Computed values

r²SCAN gives MgAgGaTe3 (Cm) (remark: without LO-TO splitting) an ω_max(Γ) of 262 cm^-1.
HSE12 predicts that AuIn2Pd (P-3m1) ((0001) biaxial strain, ε = +1.5%) has a V/N of 22 Å³/atom.
LDA (VWN) gives EuIr2Ti2 (I4/mmm) (cell parameters taken from CaTi2Ir2) a net spin moment of 1.4 μB/atom.
mTASK predicts that AgI3Mg (R-3) has an electron band mass of 1.79 m0.
r²SCAN predicts that Co2PdPt5 (I4/mmm) (+1.2% uniaxial strain along [001]) has a density of electronic states g(E) within roughly 0.2 eV on either side of the Fermi level of 0.776 states/eV per atom, a spin polarisation of the electronic states near the Fermi level of -19.94 %, a largest on-site spin moment of 2.281 μ_B and a σ (uniaxial, tension positive) of 2.308 GPa.
PET-MAD-S 1.6 (machine-learned potential) predicts that Ba2Ag2AsP (P-6m2) has a V/N of 27 Å³/atom.
LDA predicts that GeMg2O6Si (R3) has a bulk modulus of 204 GPa.
OFR2 predicts that CNTaV3 (Cm) has a calculated band-gap energy of 0.0 eV.
GGA-PBEsol predicts that AgAuRb2Se2 (C2/m) has a wavenumber of the lowest-lying optical phonon at the Brillouin zone centre (negative if imaginary) of 19.40 cm^-1, an average high-frequency dielectric constant of 4.862 and a direction-averaged n(0) of 2.205.
GGA-PBEsol gives CuPtY2 (Amm2) a density of electronic states g(E) within roughly 0.2 eV on either side of the Fermi level of 0.622 states/eV per atom, an average electron speed at the Fermi level of 4.156 10⁵ m/s, a Hill shear modulus of 30.45 GPa, a VRH Young's modulus of 82.38 GPa, a ν_H of 0.353 and a longitudinal wave velocity of the polycrystalline aggregate of 3.960 km/s.
LDA predicts that Ti2Ni (I4/mcm) has a density of electronic states g(E) within roughly 0.2 eV on either side of the Fermi level of 1.427 states/eV per atom.
PET-OMat-S (machine-learned potential) gives CuHg2InSe4 (I-42m) a bulk modulus of 47 GPa.